First-principles data

| formula | symmetry | method | remark | result |
|---|---|---|---|---|
| Sr2GeSiN4 | I-4, no. 82 | optB88-vdW | - | calculated lowest direct bandgap 3.406 eV |
| CsLiI2 | P4/nmm, no. 129 | r2SCAN+D4 | - | cell volume per atom 41.4 Å³ per atom |
| Pb2TeSe6 | C2/m, no. 12 | HSE06 hybrid DFT | doubtful: it includes the strain energy of another functional's geometry | formation energy from the elements -0.09 eV atom⁻¹ |
| Sr3CaS3O | Amm2, no. 38 | r2SCAN+D3(BJ)-ATM | - | total (electronic + ionic) dielectric constant 15.7 |